Simulation summary

HfZrTi2Ge2Si6 (C2)
functional: rev-vdW-DF2
remark: doubtful: it includes the strain energy of another functional's geometry
mixing enthalpy with respect to C2 HfTiGeSi3 and C2 ZrTiGeSi3: 0.038 meV per atom